Calculated properties

rev-vdW-DF2 predicts that an ordered monolayer of the phosphonic acid C4H11O3P (R-PO(OH)2 → RPO3H* + ½ H2, R = butyl) on bare θ-TaN(0001), ending in Ta (4.48 molecules per nm², 1 per cell) (remark: not checked against measurements) has a WF of the uncoated surface of 5.30 eV.

rev-vdW-DF2 gives an ordered monolayer of the thiol C6HF5S (R-SH → RS* + ½ H2, R = pentafluorophenyl) on bare RuAl(110) surface (3.99 molecules/nm², 2 per cell) (remark: not checked against measurements; r2SCAN+rVV10's magnetism here may be an artefact) a WF of the uncoated surface of 4.94 eV.

BEEF-vdW on rev-vdW-DF2 geometries predicts that an ordered monolayer of the thiol C11H22S (R-SH → RS* + ½ H2, R = undec-10-enyl) on pristine Ir(111) (5.24 molecules/nm², 1 per cell) (remark: not checked against measurements) has a WF of the uncoated surface of 5.72 eV.

rev-vdW-DF2 gives an ordered monolayer of the thiol C12H26S (R-SH → RS* + ½ H2, R = dodecyl) on pristine Ti(0001) (5.39 molecules/nm², 2 per cell) (remark: not checked against measurements; r2SCAN+rVV10's magnetism here may be an artefact) a WF of the uncoated surface of 4.56 eV.

BEEF-vdW on rev-vdW-DF2 geometries gives an ordered monolayer of the carboxylic acid C5H10O2 (R-COOH → RCOO* + H*, R = butyl, H* on a surface anion) on bare RuO2(110) (5.1 molecules per nm², 2 per cell) (remark: not checked against measurements; r2SCAN+rVV10's magnetism here may be an artefact) a WF of the uncoated surface of 5.78 eV.

r2SCAN+rVV10 on rev-vdW-DF2 geometries predicts that an ordered monolayer of the thiol C6HF5S (R-SH → RS* + ½ H2, R = pentafluorophenyl) on pristine Ag(111) (2.78 molecules/nm², 1 per cell) (remark: not checked against measurements) has a WF of the uncoated surface of 4.53 eV.

optB88-vdW on rev-vdW-DF2 geometries gives an ordered monolayer of the carboxylic acid C8H8O2 (R-COOH → RCOO* + ½ H2, R = benzyl) on pristine Au(111) (3.43 molecules/nm², 1 per cell) (remark: not checked against measurements; noisy by about 0.05 eV; without the herringbone reconstruction) a WF of the uncoated surface of 5.47 eV.

optB88-vdW on rev-vdW-DF2 geometries predicts that an ordered monolayer of the phosphonic acid C4H11O3P (R-PO(OH)2 → RPO3H* + ½ H2, R = butyl) on bare Pd(111) (3.81 molecules per nm², 1 per cell) (remark: not checked against measurements; r2SCAN+rVV10's magnetism here may be an artefact; noisy by about 0.05 eV) has a WF of the uncoated surface of 5.59 eV.

r2SCAN+rVV10 on rev-vdW-DF2 geometries gives an ordered monolayer of the carboxylic acid C7HF5O2 (R-COOH → RCOO* + ½ H2, R = pentafluorophenyl) on pristine Al(111) (2.9 molecules/nm², 1 per cell) (remark: not checked against measurements) a WF of the uncoated surface of 4.14 eV.

optB88-vdW on rev-vdW-DF2 geometries predicts that an ordered monolayer of the sulfonic acid C10H5F17O3S (R-SO3H → RSO3* + ½ H2, R = 1H,1H,2H,2H-perfluorodecyl) on pristine Co(0001) (3.81 molecules/nm², 2 per cell) (remark: not checked against measurements; noisy by about 0.05 eV) has a WF of the uncoated surface of 5.24 eV.

BEEF-vdW on rev-vdW-DF2 geometries predicts that an ordered monolayer of the amine C6H7N (R-NH2 → RNH2*, R = phenyl) on pristine Cu(100) (5.26 molecules/nm², 2 per cell) (remark: not checked against measurements) has a WF of the uncoated surface of 4.74 eV.

optB88-vdW on rev-vdW-DF2 geometries gives an ordered monolayer of the thiol C10H5F17S (R-SH → RS* + ½ H2, R = 1H,1H,2H,2H-perfluorodecyl) on bare ZrN(100) (3.18 molecules per nm², 2 per cell) (remark: not checked against measurements; noisy by about 0.05 eV) a WF of the uncoated surface of 2.71 eV.

optB88-vdW on rev-vdW-DF2 geometries predicts that an ordered monolayer of C6H6O (R-OH → RO* + ½ H2, R = phenyl) on pristine Mo(110) (4.09 molecules/nm², 2 per cell) (remark: not checked against measurements; noisy by about 0.05 eV) has a WF of the uncoated surface of 4.85 eV.

optB88-vdW on rev-vdW-DF2 geometries gives an ordered monolayer of the phosphonic acid C11H23O3P (R-PO(OH)2 → RPO3H* + ½ H2, R = undec-10-enyl) on bare Ta(110) (5.21 molecules per nm², 2 per cell) (remark: not checked against measurements; noisy by about 0.05 eV) a WF of the uncoated surface of 4.99 eV.

optB88-vdW on rev-vdW-DF2 geometries gives an ordered monolayer of the thiol C11H25NS (R-SH → RS* + ½ H2, R = 11-aminoundecyl) on pristine Rh(111) (4.6 molecules/nm², 2 per cell) (remark: not checked against measurements; noisy by about 0.05 eV) a WF of the uncoated surface of 5.47 eV.

BEEF-vdW on rev-vdW-DF2 geometries predicts that an ordered monolayer of the phosphonic acid C12H27O3P (R-PO(OH)2 → RPO3H* + ½ H2, R = dodecyl) on clean β-Mo2N-structure W2N(001), tetragonal phase (3.64 molecules/nm², 2 per cell) (remark: not checked against measurements) has a WF of the uncoated surface of 4.18 eV.

optB88-vdW on rev-vdW-DF2 geometries predicts that an ordered monolayer of the thiol C8H18S (R-SH → RS* + ½ H2, R = octyl) on bare Re(0001) (4.36 molecules per nm², 2 per cell) (remark: not checked against measurements; noisy by about 0.05 eV) has a WF of the uncoated surface of 5.26 eV.

optB88-vdW on rev-vdW-DF2 geometries gives an ordered monolayer of the amine C4H11N (R-NH2 → RNH2*, R = butyl) on pristine Nb(110) (3.72 molecules/nm², 2 per cell) (remark: not checked against measurements; noisy by about 0.05 eV) a WF of the uncoated surface of 4.70 eV.

optB88-vdW on rev-vdW-DF2 geometries predicts that an ordered monolayer of the thiol C8H18S (R-SH → RS* + ½ H2, R = octyl) on bare Ni(111) (4.81 molecules per nm², 1 per cell) (remark: not checked against measurements; noisy by about 0.05 eV) has a WF of the uncoated surface of 5.38 eV.

optB88-vdW on rev-vdW-DF2 geometries gives an ordered monolayer of the thiol C2H6S (R-SH → RS* + ½ H2, R = ethyl) on bare Pt(111) (3.75 molecules per nm², 1 per cell) (remark: not checked against measurements; noisy by about 0.05 eV) a WF of the uncoated surface of 5.98 eV.

optB88-vdW on rev-vdW-DF2 geometries predicts that an ordered monolayer of the carboxylic acid C13H26O2 (R-COOH → RCOO* + ½ H2, R = dodecyl) on bare CoSi2(111), ending in a Si-Co-Si trilayer (5.47 molecules/nm², 2 per cell) (remark: not checked against measurements; noisy by about 0.05 eV) has a WF of the uncoated surface of 5.31 eV.

optB88-vdW on rev-vdW-DF2 geometries gives an ordered monolayer of the thiol C4H10S (R-SH → RS* + ½ H2, R = butyl) on clean β-Mo2N(001) (3.69 molecules/nm², 2 per cell) (remark: not checked against measurements; r2SCAN+rVV10's magnetism here may be an artefact; noisy by about 0.05 eV) a WF of the uncoated surface of 4.15 eV.

optB88-vdW on rev-vdW-DF2 geometries predicts that an ordered monolayer of the carboxylic acid C7H5F9O2 (R-COOH → RCOO* + ½ H2, R = 1H,1H,2H,2H-perfluorohexyl) on bare TiN(100) surface (3.74 molecules/nm², 2 per cell) (remark: not checked against measurements; noisy by about 0.05 eV) has a WF of the uncoated surface of 3.20 eV.

optB88-vdW on rev-vdW-DF2 geometries predicts that an ordered monolayer of the alcohol C8H18O (R-OH → RO* + ½ H2, R = octyl) on bare NiAl(110) surface (4.33 molecules/nm², 1 per cell) (remark: not checked against measurements; noisy by about 0.05 eV) has a WF of the uncoated surface of 4.89 eV.